interstitial N at the Σ11 (113)[1-10] symmetric tilt grain boundary in L12 Al3Sc, most stable site, one solute atom per 1.11 nm² / r²SCAN / shortest N–Al interatomic distance involving the solute 1.92 angstrom / shortest N–Sc interatomic distance involving the solute 2.17 angstrom / QTAIM charge of the N solute -2.48 e / volume of the Voronoi polyhedron around the N solute 10.2 Å3